Calculated properties

| formula | system | functional | remark | initial-state O 1s core-level binding energy shift relative to the O average in the defect-free film [eV] | initial-state O 1s core-level binding energy shift relative to the same atom in the defect-free structure [eV] |
|---|---|---|---|---|---|
| reduced-density amorphous InGaZnO₄ (ρ = 4.75 g cm⁻³) | O atom (bonded to 1 In and 3 Zn; 3.36 Å from the defect) at an O vacancy (charge 0; the missing O was bonded to 2 In, 1 Ga and 1 Zn; nearest metals Zn at 1.8 Å, Ga at 1.9 Å, In at 2.6 Å, In at 2.6 Å and Ga at 3.3 Å) | r²SCAN | not checked against measurements; a learned potential made the glass; with the core hole its sign may differ | -0.13 | 0.10 |